Calculations on MgZn2WN4 (I-42m) with GGA-PBEsol yield a conduction-band effective mass of 0.60 m0.
Calculations on Ca2LaBiO6 (C2/m) with r²SCAN+D3(BJ)-ATM yield a conduction-band effective mass of 0.58 m0.
Calculations on Cs2Na2HfTe4 (C222) with DFT-LDA yield a theoretical band gap Eg of 1.8 eV.
Calculations on LaPtTe (P-6m2) with SG4 yield an atomic volume of 24 Å^3/atom.
Calculations on Zn4SSe3 (I-42m) with PET-MAD-S 1.6+D3(BJ) (machine-learned potential) yield an atomic volume of 22 Å^3/atom.
With PET-OMat-S (machine-learned potential), we obtain for HfV2O4 (I4_1/amd) a lowest ω_opt(Γ) (< 0 if imaginary) of -142.4 cm^-1.
Calculations on Ga4AlSb3As2 (Imm2) with GGA-PBEsol yield a ΔEf of -0.2 eV/atom.
Calculations on K3Tl2InO6 (C2/m) with r2SCAN meta-GGA yield a mass per unit volume of 6.666 g/cm^3, a ⟨dNN⟩ of 2.359 Å, a cell parameter a of 5.893 Å, a lattice constant b of 10.21 Å, a cell parameter along the c axis of 6.412 Å and a lattice parameter β (conventional cell) of 107.8 deg.
With DFT-LDA, we obtain for h-scandium mononitride a theoretical minimum direct band gap of 1.056 eV. Experimentally, ScN (rock-salt, Fm-3m) has a smallest direct gap of 2.1 eV.
Calculations on AlB4N5 (R3m) (+1% biaxial strain in the (0001) plane) with GFN1-xTB (tight binding) yield a strain energy per atom of 2.962 meV atom⁻¹ and a ⟨σ∥⟩ (tension positive) of 6.712 GPa.
With DFT-LDA, we obtain for strontium superoxide (SrO4) (C2/c) an electronic DOS in a window of about ±0.2 eV centered on the Fermi energy of 1.028 states/eV per atom.
With GGA-PBEsol, we obtain for Mg2AlBiO6 (R3) a conduction-band effective mass of 0.38 m0.